First-principles data

ZrO2(101) (P42/nmc)/SiC(111)B (F-43m) heterointerface, coincidence cell 2
functional: r2SCAN+rVV10 with HSE06 band edges
valence band offset (ZrO2 relative to SiC): -2.11 eV
conduction band offset (ZrO2 relative to SiC): 1.35 eV
measured: the interface of ZrO2 with SiC (4H): conduction band offset 1.6 eV (ZrO2's edge is the higher)

ZnTe(100) (F-43m)/SnO(001) (P4/nmm) heterointerface
functional: r2SCAN+rVV10 with HSE06 band edges
valence band offset (ZnTe relative to SnO): 0.191 eV
conduction band offset (ZnTe relative to SnO): 1.98 eV

CsF(100) (Fm-3m)/Mg3NF3(100) (Pm-3m) heterointerface
functional: r2SCAN+rVV10 with HSE06 band edges
valence band offset (CsF relative to Mg3NF3): -3.09 eV
conduction band offset (CsF relative to Mg3NF3): -1.23 eV

ZnTe(110) (F-43m)/As2Se3(010) (P21/c) heterointerface
functional: r2SCAN+rVV10 with HSE06 band edges
valence band offset (ZnTe relative to As2Se3): 0.666 eV
conduction band offset (ZnTe relative to As2Se3): 0.735 eV